[DFT (r2SCAN)] Ag2PbBr4 in C2/m, S on the Br site (S_Br) (2-fold site), 1 in every 16 substituted: unit-cell parameter a = 13.16 angstrom, lattice parameter b = 4.494 angstrom, c lattice constant = 7.522 angstrom, average distance from the impurity site to the 2 nearest atoms = 2.396 angstrom, relative change in volume per atom = -1.872 %
[DFT-PBEsol] Li5AgCu in Imm2: near-Fermi-level density of states (DOS, window half-width ≈ 0.4 eV) = 0.359 states/eV per atom
[PET-OMAD-S (machine-learned potential)] ordered Hf1.25Zr0.75N in Cm: mean atomic volume = 15.4 Å^3/atom
[DFT-PBEsol] Pb4MgSe4S in I4: mean atomic volume = 26.6 Å^3/atom
[r2SCAN+rVV10] ordered Hf1.5Zr0.5O in C2/m: mean atomic volume = 15.3 Å^3/atom
[r2SCAN+rVV10] CrMnAl2 in P4mm, (110) surface, 6.1 Å film: surface energy per unit area = 2.18 J/m^2
[hybrid DFT (HSE06)] (1 0 0)-oriented ordered In0.5Ga0.5S surface in P21/m, 12.7 Å thick layer: electron affinity = 3.80 eV
[DFT (r2SCAN)] Ga7PAs6 in R3m, neutral As-site vacancy (V_As) (site 2 of 6), 42 atoms/cell: mean radial displacement of the defect's first coordination shell (positive outward) = -0.231 angstrom, maximum host-atom displacement Δr_max = 0.495 angstrom
[DFT-PBEsol] Ba4SrZn5 in P4/mmm, (110) surface, 5.6 Å film: near-Fermi-level density of states (DOS, window half-width ≈ 0.2 eV) = 1.158 states/eV per atom
[LAK] ordered Sn0.25Ge0.5Si0.25Se1.75S0.25 in P1 (remark: doubtful): hole eff. mass (directional harmonic avg.) = 0.628 m_0
[r2SCAN+D4] CdZn6O7 in Imm2, Cu on the Zn site (Cu_Zn) (site 3 of 3), 1 in every 12 substituted: total magnetic moment per cell = 1 μB, largest local spin magnetic moment μ_spin = 0.657 μB
[HSEsol] MoW2O8 in Amm2: near-Fermi-level density of states (DOS, window half-width ≈ 0.4 eV) = 0.149 states/eV per atom